solid Pt(cod)(Me)Br, molecular crystal, space group P212121, 4 formula units per primitive cell | rev-vdW-DF2 | density: 2.740 g/cm³ | shortest lattice constant: 6.940 Å | middle lattice constant: 10.958 Å | longest lattice constant: 12.694 Å | lowest optical phonon wavenumber at Γ: 21 cm-1
amorphous Ru54Al36N10 (a-Ru54Al36N10), melt-quenched | DFT (PBEsol) (remark: a learned potential made the glass) | density: 8.20 g/cm³
monoclinic P21/c HfO2 co-doped with Ba (3.12%) and Mo (3.12%) on the cation sublattice, stress-free, one quasi-random Hf30BaMoO64 cell | r2SCAN+rVV10 | density: 9.944 g/cm³ | effective polar phonon frequency: 330 cm-1
Cu (Fm-3m), arsenic atoms randomly occupying copper lattice sites, 2.9 per 100 lattice sites | DFT (PBEsol) | density: 9.27 g/cm³ | volume change from the perfect crystal with as many sites (uncertain by 0.5 points or more): 1.6 %
solid Ga(C14H23N2O2)(Me)2 (C14H23N2O2 has SMILES CC(C1=NC(C(C)C)CO1)=C1[N-]C(C(C)C)CO1), molecular crystal, space group P212121, 8 formula units per primitive cell, hypothetical packing copied from the Al analogue | rev-vdW-DF2 | density: 1.299 g/cm³ | shortest lattice constant: 12.430 Å | middle lattice constant: 16.725 Å | longest lattice constant: 17.276 Å
solid C24H54Ge3O3 (SMILES C[C](C)(C)[Ge]1([C](C)(C)C)[O][Ge]([C](C)(C)C)([C](C)(C)C)[O][Ge]([C](C)(C)C)([C](C)(C)C)[O]1), molecular crystal, space group R-3c, 2 formula units per primitive cell, hypothetical packing copied from the Si analogue | rev-vdW-DF2 | density: 1.414 g/cm³ | lattice constant a: 10.061 Å | lattice constant c: 48.919 Å
oxygen-deficient, aluminum-doped ZrO2 in the polar Pca21 structure (compensating vacancies on 3.12% of O sites, dopants on 12.5% of cation sites and filling adjacent cation layers one by one along the c axis), stress-free, Zr28Al4O62 cell | r2SCAN+rVV10 (remark: the polar phase is strongly distorted) | density: 5.684 g/cm³ | effective polar phonon frequency: 288 cm-1
monoclinic (P21/c) ZrO2 with Sc on 12.5% of the cation sites and compensating vacancies on 3.12% of the O sites, clamped to the polar phase's (001) plane at -2% biaxial strain, in its own lowest orientation, one quasi-random Zr28Sc4O62 cell | r2SCAN+rVV10 | density: 5.703 g/cm³ | effective polar phonon frequency: 370 cm-1